When the etch step *RuCl3 + *Cl → RuCl4(g) (the Ru is an adatom, and takes Cl from the terrace) on Ru(0001) with a terrace Cl density of 1.0 per nm² (A = 1.01 nm² per surface cell) is calculated with r2SCAN+rVV10 (remark: not checked against measurements; the initial surface has a lower form), the reaction energy to the adsorbed product in its lowest form found is -0.23 eV.

When SiBrI* dissociation into SiBr* and I* on the Si-terminated C49-TiSi2(021) surface (a < c < b) is calculated with RPBE//rev-vdW-DF2 (remark: not checked against measurements), the surface reaction energy ΔE, each adsorbate in its own cell is -0.98 eV.